Computed values

the formation of CHOH* and O* from HCOOH* on the Rh(111) slab with Cp preadsorbed at a surface density of 1.9 nm⁻² (supercell area of 1.57 nm²) was studied in rev-vdW-DF2 (remark: not checked against measurements; an adsorbed state may be short-lived), where its reaction energy (each species adsorbed separately) equals 0.12 eV.